DFT-r2SCAN predicts that orthorhombic Zr₃Ni₂Si₃ (Pnma, no. 62) has a mean energy of a set of vacancies of 2.00 eV.
DFT-r2SCAN predicts that Zn2Si3O8 (P4332) has a bulk modulus of 198 GPa.
DFT-r2SCAN predicts that tetragonal sodium thallide (P4/mmm, no. 123) has a density of 6.95 g/cm³, an energy above competing phases of 40 meV/atom, a cohesive energy of 1.71 eV/atom and a states at Fermi level of 0.50 per eV per atom.
DFT-r2SCAN gives rhombohedral Sc₂TaRe₃ (R3̄m, no. 166) a density of 12.85 g/cm³, an energy above competing phases of 43 meV/atom, a cohesive energy of 6.76 eV/atom and a states at Fermi level of 0.54 per eV per atom.
DFT-r2SCAN gives triclinic TlLu₇Ge₄O₂₀ (102̄) (P1, no. 1) a surface energy of 1.0 J/m2.
r²SCAN+rVV10 predicts that orthorhombic BeInI₃ (Pmma, no. 51) has a formation energy of -0.6 eV/atom.
r²SCAN+rVV10 predicts that HgBe3Se4 (I-42m) has a formation energy of -0.7 eV/atom.
DFT-r2SCAN gives monoclinic CoGa₅O₉ (C2/m, no. 12) a formation energy of -1.9 eV/atom.
r²SCAN+rVV10 predicts that tetragonal Sr₃La₄O₃ (I4/mmm, no. 139) has a surface energy of the lowest termination of the easiest face of 0.66 J/m² and a work function of the lowest termination of the easiest face of 3.01 eV.
DFT-r2SCAN predicts that monoclinic Sc₃Zr₄N₈ (C2/m, no. 12) has a volume of 12 Å³/atom.
DFT-r2SCAN predicts that V7O8 (I-42m) has a formation energy of -2.4 eV/atom.
DFT-r2SCAN gives cubic lanthanum sesquioxide a density of 5.87 g/cm³, an energy above competing phases of -443 meV/atom and a cohesive energy of 6.96 eV/atom. Experiment gives La2O3 (Ia-3) a density of 5.898 g/cm³ (cubic). Experiment gives La2O3 (P-3m1) a cohesive energy of 7.0141 eV per atom (0 K).